DFT results

crystal, case, functional, remark, result
Si at the coincidence-site interface formed by Ru(0001) and wurtzite-type AlN(000-1) with N termination, "solute coverage 1 atom per 0.76 nm², 4:3 coincidence cell, 30° rotation, AlN strained 0.5% and 0.5%", r2SCAN, "this method missed its lab check; an idealized interface, with no sites tried inside the AlN; includes a transfer of charge that parted faces wouldn't have", "change in ideal work of separation per segregant atom, Rice-Wang thermodynamic model, segregant on the AlN fracture surface (negative if embrittling) -1.92 eV; W_sep(segregated) − W_sep(clean) per unit area, solute on the AlN fracture surface -0.40 J/m2"
Ta-segregated Ru(0001)/TiN(001) coincidence interface, "solute coverage 1 atom per 1.01 nm², 16:11 coincidence cell, 4.3° rotation, TiN strained 3.1% and -0.2%", RPBE, "the same calculation in r2SCAN missed its lab check; an idealized interface, with no sites tried inside the TiN", "change in ideal work of separation per segregant atom, Rice-Wang thermodynamic model, segregant on the TiN fracture surface (negative if embrittling) 4.86 eV"
In at the coincidence-site-lattice interface Cu(111)/bcc Ta(110), "areal solute density 1/0.78 nm⁻², commensurate 14:10 surface cells, θ = 10.2°, ε(Ta) = 3.1%, -2.7%", r2SCAN, "this method missed its lab check; an idealized interface, with no sites tried inside the Ta; the conductor would break within itself first", "free-surface minus interface segregation energy per solute atom (Rice-Wang, negative = embrittling), with the solute on the Ta fracture surface -0.49 eV; change in ideal work of separation per area, solute remaining on the Ta surface -0.10 J/m2"
interstitial B at the (111) twin boundary in NiSi with the MnP structure, one impurity atom per 1.14 nm², r2SCAN, not checked against measurements; the cut leaves faces that lie above the crystal's plain ones, "Rice-Wang change in cleavage work per impurity atom (negative when embrittling), impurity left in place on cleavage 0.92 eV; ΔW_sep per unit area, no solute redistribution after cleavage 0.13 J/m2; EFS^seg (interstitial site in bulk NiSi, solute unmoved by the cleavage, negative = binding) -0.85 eV"
silicon at the coincidence-lattice interface of aluminum (111) with the titanium-terminated (111) face of TiN, "solute coverage 1 atom per 0.90 nm², 13:12 coincidence cell, 16.1° rotation, TiN strained -1.7% and -1.7%", r2SCAN, "this method missed its lab check; an idealized interface, with no sites tried inside the TiN; the fracture surfaces are metastable; the conductor would break within itself first", "change in ideal work of separation per segregant atom, Rice-Wang thermodynamic model, segregant on the TiN fracture surface (negative if embrittling) -0.34 eV; W_sep(segregated) − W_sep(clean) per unit area, solute on the TiN fracture surface -0.06 J/m2"
Zr at the Cu(111)/TaN(0001) coincidence interface with Ta-terminated WC-type TaN, "solute coverage 1 atom per 0.66 nm², 4:3 coincidence cell, 30° rotation, TaN strained -0.6% and -0.6%", RPBE, "the same calculation in r2SCAN missed its lab check; an idealized interface, with no sites tried inside the TaN; the conductor would break within itself first", "change in ideal work of separation per segregant atom, Rice-Wang thermodynamic model, segregant on the TaN fracture surface (negative if embrittling) 0.07 eV"
"substitutional Cl on Si sites at the CoSi(001)/TiN(111) interface (B20 CoSi, Ti-terminated TiN)", "solute coverage 1 atom per 1.15 nm², 6:15 coincidence cell, 0° rotation, TiN strained 1.5% and -2.4%", r2SCAN, "this method missed its lab check; an idealized interface, with no sites tried inside the TiN; may not be fully relaxed; the host has moments that may be an artifact; the interface was relaxed in a higher electronic state; the conductor would break within itself first", "change in ideal work of separation per segregant atom, Rice-Wang thermodynamic model, segregant on the CoSi fracture surface (negative if embrittling) -2.58 eV; W_sep(segregated) − W_sep(clean) per unit area, solute on the CoSi fracture surface -0.36 J/m2"
Cl substituting for Ti at the (113) twin boundary in C54 TiSi2, "one solute atom per 0.72 nm², with a the shortest axis and c the longest", PBEsol, "not checked against measurements; a lower, rearranged form isn't counted; the fracture surfaces are metastable", "change in Griffith work of interfacial separation per solute atom (Rice-Wang, negative if embrittling), solute at the energetically preferred site on either fracture surface -3.87 eV"
"interfacial B in the Mo(110)/SiO2(0001) coincidence interface (crystalline SiO2, α-quartz structure, O-terminated)", "solute coverage 1 atom per 1.19 nm², 17:6 coincidence cell, 4.7° rotation, SiO2 strained -0.9% and -4.3%", PBEsol, "the same calculation in r2SCAN missed its lab check; an idealized interface, with no sites tried inside the SiO2; the partner has distorted; the conductor would break within itself first; the fracture surfaces are metastable; the bare oxygen-rich face may have a lower form", "free-surface minus interface segregation energy per solute atom (Rice-Wang, negative = embrittling), with the solute on the Mo fracture surface -0.76 eV"
boron at the coincidence-lattice interface of copper (111) with the nitrogen-terminated (111) face of TiN, "solute coverage 1 atom per 0.66 nm², 4:3 coincidence cell, 30° rotation, TiN strained -2.4% and -2.4%", PBEsol, "the same calculation in r2SCAN missed its lab check; an idealized interface, with no sites tried inside the TiN", "free-surface minus interface segregation energy per solute atom (Rice-Wang, negative = embrittling), with the solute on the Cu fracture surface 1.41 eV"
Ti_Al substitution at the CSL Σ3 (112)[1-10] symmetric tilt boundary in Al3Sc with the L1_2 structure, one impurity atom per 1.64 nm², RPBE, not checked against measurements; the cut leaves faces that lie above the crystal's plain ones, "Rice-Wang change in cleavage work per impurity atom (negative when embrittling), impurity left in place on cleavage 1.02 eV"
Al-site S at the [1-10] symmetric tilt Σ3 (111) grain boundary in CsCl-type RuAl, one impurity atom per 0.62 nm², r2SCAN, not checked against measurements; the fracture surfaces are metastable, "Rice-Wang change in cleavage work per impurity atom (negative when embrittling), impurity left in place on cleavage -1.38 eV; ΔW_sep per unit area, no solute redistribution after cleavage -0.36 J/m2; E(solute at its as-cleaved free-surface site) − E(solute substituted in bulk RuAl) -1.90 eV"
Co at the Rh(111)/TaN(0001) coincidence interface with Ta-terminated WC-type TaN, "solute coverage 1 atom per 1.00 nm², 16:13 coincidence cell, 13.9° rotation, TaN strained 1.5% and 1.5%", PBEsol, "the same calculation in r2SCAN missed its lab check; an idealized interface, with no sites tried inside the TaN; the conductor would break within itself first", "change in ideal work of separation per segregant atom, Rice-Wang thermodynamic model, segregant on the TaN fracture surface (negative if embrittling) 0.14 eV"
interstitial boron at the coincidence interface joining Si-terminated CoSi2(111) and Ta-terminated WC-type TaN(0001), "solute coverage 1 atom per 0.86 nm², 7:12 coincidence cell, 10.9° rotation, TaN strained -2.2% and -2.2%", r2SCAN, "this method missed its lab check; an idealized interface, with no sites tried inside the TaN; the conductor would break within itself first", "change in ideal work of separation per segregant atom, Rice-Wang thermodynamic model, segregant on the TaN fracture surface (negative if embrittling) 0.39 eV; W_sep(segregated) − W_sep(clean) per unit area, solute on the TaN fracture surface 0.07 J/m2"
Mn_Co at the Σ11 (113)[1-10] symmetric tilt grain boundary in CaF2-type CoSi2, one impurity atom per 0.94 nm², r2SCAN, not checked against measurements; the fracture surfaces are metastable; the host has moments that may be an artifact, "change in Griffith work of interfacial separation per solute atom (Rice-Wang, negative if embrittling), solute at the energetically preferred site on either fracture surface -0.61 eV; ΔW_sep (solute at its lowest-energy fracture-surface site) -0.10 J/m2; fracture-surface segregation energy, lowest over the sites of both surfaces, relative to substitutional solute in bulk CoSi2 (negative = attractive) -1.72 eV"
Cl substituting for Ti at the coincidence interface of C54 TiSi2(001) with Ru(0001), "area per solute atom 0.79 nm², surface unit cell ratio 1:3, rotation angle 29.9°, Ru strain 2% and 1.4%, axis convention a < b < c", r2SCAN, "this method missed its lab check; an idealized interface, with no sites tried inside the Ru; the conductor would break within itself first", "free-surface minus interface segregation energy per solute atom (Rice-Wang, negative = embrittling), with the solute on the Ru fracture surface -5.45 eV; change in ideal work of separation per area, solute remaining on the Ru surface -1.11 J/m2"
S at the coincidence-site interface formed by Cu(111) and wurtzite-type AlN(000-1) with N termination, "solute coverage 1 atom per 0.72 nm², 13:9 coincidence cell, 13.9° rotation, AlN strained -2.2% and -2.2%", PBEsol, "the same calculation in r2SCAN missed its lab check; an idealized interface, with no sites tried inside the AlN; the fracture surfaces are metastable; the conductor would break within itself first", "free-surface minus interface segregation energy per solute atom (Rice-Wang, negative = embrittling), with the solute on the Cu fracture surface -1.87 eV"
Mn-for-Ru substitution at the CSL interface of RuAl(110) and TiN(111) (N-terminated), "solute coverage 1 atom per 1.64 nm², 13:21 coincidence cell, 11.3° rotation, TiN strained 1.7% and -1.2%", PBEsol, "the same calculation in r2SCAN missed its lab check; an idealized interface, with no sites tried inside the TiN", "change in ideal work of separation per segregant atom, Rice-Wang thermodynamic model, segregant on the RuAl fracture surface (negative if embrittling) 0.36 eV"
substitutional W at the Al site of the Σ5 (310)[001] symmetric tilt grain boundary in CsCl-type NiAl, one impurity atom per 0.78 nm², r2SCAN, not checked against measurements; the host has moments that may be an artifact, "change in Griffith work of interfacial separation per solute atom (Rice-Wang, negative if embrittling), solute at the energetically preferred site on either fracture surface -0.01 eV; ΔW_sep (solute at its lowest-energy fracture-surface site) 0.00 J/m2; fracture-surface segregation energy, lowest over the sites of both surfaces, relative to substitutional solute in bulk NiAl (negative = attractive) -0.42 eV"
interstitial O at the coincidence interface of Al-terminated θ-CuAl2(001) with two sheets of graphene, "one solute atom in 1.08 nm², cells matched 3:20 at the surfaces, in-plane twist 15°, graphene strains 3.5% and -0.4%", rev-vdW-DF2, "the same calculation in r2SCAN missed its lab check; an idealized interface, with no sites tried inside the graphene", "change in ideal work of separation per segregant atom, Rice-Wang thermodynamic model, segregant on the CuAl2 fracture surface (negative if embrittling) -0.07 eV"
interstitial N at the metastable form of the coincidence interface of C54 TiSi2(001) with N-terminated TiN(111), "solute density one per 1.38 nm², 7:19 coincidence cell, 4.2° rotation, TiN strained by -3.1% and -3.6%, cell setting with a shortest and c longest", PBEsol, "the same calculation in r2SCAN missed its lab check; an idealized interface, with no sites tried inside the TiN; the clean interface may be only metastable; the fracture surfaces are metastable; the conductor would break within itself first", "change in ideal work of separation per segregant atom, Rice-Wang thermodynamic model, segregant on the TiN fracture surface (negative if embrittling) 0.79 eV"
Si at the Σ5 (001) twist GB in bcc Mo, one impurity atom per 0.99 nm², r2SCAN, only its sign was checked against measurements, "Rice-Wang change in cleavage work per impurity atom (negative when embrittling), impurity left in place on cleavage -0.35 eV; ΔW_sep per unit area, no solute redistribution after cleavage -0.06 J/m2"
P segregant at the Ti-terminated Mo(110)/TiN(111) coincidence interface, "solute coverage 1 atom per 0.98 nm², 14:13 coincidence cell, 0.8° rotation, TiN strained 0.2% and -2.7%", PBEsol, "the same calculation in r2SCAN missed its lab check; an idealized interface, with no sites tried inside the TiN", "free-surface minus interface segregation energy per solute atom (Rice-Wang, negative = embrittling), with the solute on the Mo fracture surface -1.30 eV"
Si solute at the Σ9(114)[1-10] STGB in bcc W, one impurity atom per 0.85 nm², RPBE, only its sign in r2SCAN was checked against measurements, "change in Griffith work of interfacial separation per solute atom (Rice-Wang, negative if embrittling), solute at the energetically preferred site on either fracture surface -1.06 eV"